C20H18N4 (space group P-1, triclinic) by PET-MAD-S 1.6+D3(BJ) (machine-learned potential) -> enthalpy of formation 0.00 eV per atom
B6P5As (space group Cm), +1.12% shear strain between [001] and [010] by PET-MAD-S 1.6 (machine-learned potential) -> elastic strain energy 0.695 meV per atom, shear stress τ 1.701 GPa